DFT results

formula, space group, method, volume [Å³/atom]
PdRuF8, Imm2, PBE, 14.4